Calculated properties

At the PBEsol level, AgO₈Pt₃Sc (R3m, rhombohedral) shows a conduction-band effective mass of 1.34 mₑ. At the PET-MAD-S 1.6 (machine-learned potential) level, AlIn₆P₇ (R3m, rhombohedral) shows a modulus of rigidity (Hill average) of 31.83 GPa, a Young's modulus (Voigt–Reuss–Hill average) of 82.40 GPa, an elastic tensor component C11 of 116.4 GPa, an elastic tensor component C12 of 45.81 GPa, an elastic tensor component C13 of 37.55 GPa and an elastic tensor component C33 of 126.6 GPa. At the PBEsol level, GaAlCO (P3m1) (remark: doubtful: the average over energy may be far from the value at the Fermi level itself, and can even change the other way) shows a near-Fermi-level density of states (DOS, window half-width ≈ 0.2 eV) of 0.128 states/eV per atom. At the LDA level, a freestanding sheet of MnSe (manganese selenide) (at the lattice parameters of FeSe) shows a largest local spin magnetic moment μ_spin of 1.389 μ_B.